{"compound": "chlorinated α-Al2O3 (0001) surface with 5.1 terminal Cl and 5.1 bridging OH per nm²", "system": "reaction O-H* + ZrCl4 → O-ZrCl3* + HCl (first ligand exchange), slab area 1.37 nm² per cell", "method": "rev-vdW-DF2//r2SCAN+rVV10", "remark": "not checked against measurements", "adsorption energy before reaction (negative if bound) [eV]": -0.33, "reaction energy (from the separated reactants to the separated products) [eV]": 1.27, "reaction energy (from the separated reactants to the separated products, at the best site found) [eV]": 1.02, "reaction energy (from the separated reactants to the adsorbed products, before desorption) [eV]": 1.56}
{"compound": "amorphous In-Ga-Zn oxide (In:Ga:Zn = 3:2:1)", "system": "O atom (bonded to 2 In and 1 Ga; to 3 In and 1 Ga without the defect; 3.45 Å from the defect) at interstitial H (charge -1; as H on metal; nearest metals In at 1.8 Å, Zn at 2.1 Å, Ga at 2.7 Å, Zn at 3.1 Å and Ga at 3.5 Å)", "method": "HSE06 on r2SCAN geometries", "remark": "such values missed their lab check; a learned potential made the glass; usually not the lowest form at this charge; the sign means little, as η is near 1", "quadrupole coupling C_Q of ¹⁷O [MHz]": 3.36}
{"compound": "(-111) surface of monoclinic HfO2, hydroxylated with 2.3 terminal and 2.3 bridging OH groups per nm², after exchange of OH for Br at 3.1 per nm²", "system": "recoil ejection of Br from the surface, T = 0 K, cell area A = 1.31 nm², E_recoil = 6.028 eV, outward and ⊥ surface, Br bound to 2 substrate Hf atoms, height −0.29 Å relative to the topmost atom, single trajectory", "method": "r2SCAN molecular dynamics", "force pulling the Br back (at 131.8 fs) [eV/Å]": 0.49}
{"compound": "substrate-free Hf0.5Zr0.5O2 film 6 cation layers thick, cut parallel to the (101) plane of the tetragonal P42/nmc crystal", "system": "indexed on a 3.6 × 3.6 × 5.2 Å cell, Hf and Zr in alternate planes, bare, doped with 1 Ce for Hf per 45 Å² cell, dopants in the second cation layer", "method": "one-shot HSE06 on r2SCAN+rVV10 orbitals and geometries", "remark": "not checked against measurements", "solution energy (taking up fluorite CeO2 and giving off monoclinic HfO2) [eV per Ce]": 0.223}